r2SCAN+rVV10 predicts that GaN(101̄0) with one OH on each top Ga and one H on each top N, after 2.0 OH per nm² are replaced by F (simulation cell with a 0.99 nm² cross-section parallel to the surface) has a mean net atomic charge (Bader) before modification, surface Ga that gains 1 added F neighbours of 1.75 e, a post-modification mean Bader charge of surface Ga bound to 1 added F of 1.79 e, a ⟨d(Ga–N)⟩ of the intact back bonds before modification for surface Ga bonded to 1 of the added F atoms of 1.946 angstrom and a mean Ga–N back-bond length after modification, intact back bonds of surface Ga bonded to 1 added F of 1.935 angstrom.